compound & symmetry & method & result \\
\hline
ordered Zr0.5Ti0.5Ni & P2_1/m, no. 11 & DFT-r2SCAN & single-crystal elastic constant C11 209 GPa; single-crystal elastic constant C12 124 GPa; single-crystal elastic constant C13 127 GPa; single-crystal elastic constant C22 228 GPa; single-crystal elastic constant C23 137 GPa; single-crystal elastic constant C33 184 GPa \\
Y2ScMg & P4/mmm, no. 123 & DFT-r2SCAN & μ_Y 0.13 μ_B; μ_Sc 0.48 μ_B; μ_Mg -0.03 μ_B \\